We ran HSE on interstitial Sn in ilmenite-type TiSnO3 in R-3 (remark: further charges may be stable) and found that its (+2/+1) CTL above the VBM is 1.23 eV and its (+2/+1) CTL below the CBM is 0.66 eV. We ran r²SCAN on the (102) tetragonal Bi2 Br1 Er1 O4 surface in P4/mmm, No. 123 (O-terminated, with O and Bi beneath) and found that its surface energy is 0.58 J m-2. When Ir and Lu on each other's sites in Lu6IrO12 in R-3 (charge: 0) is calculated with r²SCAN, the energy required to interchange two atoms on nearby lattice sites is 2.24 eV. We ran HSE on the point defect V_Bi in orthorhombic Bi1 S3 Sb1 in Pnma, No. 62 (remark: further charges may be stable) and found that its (+3/+1) CTL above the VBM is 0.45 eV, its (+3/+1) CTL below the CBM is 1.40 eV, its (+1/−3) CTL above the VBM is 0.95 eV and its (+1/−3) CTL below the CBM is 0.91 eV. When the point defect Te_Cd in orthorhombic Cd3 S2 Te1 in Fdd2, No. 43 (Wyckoff site 16b, x = 0.02, y = 0.08, z = 0.51) is calculated with r²SCAN+rVV10 with HSE06 band edges, the unpaired-electron count n_unp at a net charge of +2 is 0.00, the unpaired-electron count n_unp at a net charge of +1 is 1, the unpaired-electron count n_unp at a net charge of 0 is 0.00 and the unpaired-electron count n_unp at a net charge of -1 is 1. We ran r²SCAN with HSE06 band edges on the point defect H_i in tetragonal Au2 Ca1 O4 in I41/a, No. 88 (equilibrated with the crystal's decomposition phases) and found that its defect formation energy at mid-gap is 1.38 eV. We ran r²SCAN on rock salt manganese mononitride and found that its atomic volume is 9.2 Å³/atom. We ran r²SCAN on a statistically disordered mixed crystal of PdGe1−xSix (x = 0.75) in Pnma, No. 62 and found that its atomic volume is 15.1 Å³/atom.